Simulation summary

the gas-phase dissociation FeO2 → FeO + O by ωB97M-V//ωB97X-D3(BJ) (remark: not checked against measurements; unsure, as CCSD(T) disagrees; a ground state's spin is unsure) -> bond dissociation energy D_0 3.61 eV
reaction InClI(g) → InI(g) + Cl(g) by PBE0-D3(BJ)//ωB97X-D3(BJ) (remark: not checked against measurements) -> bond dissociation energy D_0 2.09 eV
the gas-phase dissociation LuBr2 → LuBr + Br by B2GP-PLYP-D3(BJ)//ωB97X-D3(BJ) (remark: not checked against measurements) -> bond dissociation energy D_0 3.75 eV
the gas-phase dissociation CF3NO → CF2NO + F, parent molecule: trifluoronitrosomethane by ωB97M-V//ωB97X-D3(BJ) (remark: not checked against measurements) -> bond dissociation energy D_0 4.29 eV
the gas-phase dissociation PbCl → Pb + Cl by PBE0-D3(BJ)//ωB97X-D3(BJ) (remark: not checked against measurements; an atom's spin-orbit lowering may be too small) -> bond dissociation energy D_0 3.31 eV
reaction MoCl4I(g) → MoCl3I(g) + Cl(g) by r2SCAN-D4//ωB97X-D3(BJ) (remark: not checked against measurements) -> bond dissociation energy D_0 2.12 eV
reaction SnCl2I2(g) → SnClI2(g) + Cl(g) by B2GP-PLYP-D3(BJ)//ωB97X-D3(BJ) (remark: not checked against measurements) -> bond dissociation energy D_0 3.37 eV
gas-phase dissociation MoOCl(NEtMe) → MoOCl + NEtMe by r2SCAN-D4//ωB97X-D3(BJ) (remark: not checked against measurements; a ground state's spin is unsure) -> bond dissociation energy D_0 3.28 eV